Q: What does SevenNet-0 (machine-learned potential) give for a Br-on-Se substitution in Zr2As3Se in P4mm, #99 (1 in 4)?
A: The substitutional energy is 0.6 eV.

Task: estimate the TPSS result for Li substituting for Ag in rock-salt AgCl in Fm-3m (1 in 16) (remark: doubtful: it includes the strain energy of another functional's geometry).
Answer: substitutional energy -2.9 eV

Task: estimate the DFT-PBE result for Sr substituting for Ba in BaTaO3 in Pm-3m (1 in 8).
Answer: substitutional energy 0.0 eV

Q: What does DFT-r2SCAN give for W substituting for V in Hf2VTiSi4 in Pm (1 in 4) (remark: doubtful: it includes the strain energy of another functional's geometry)?
A: The substitutional energy is 0.8 eV.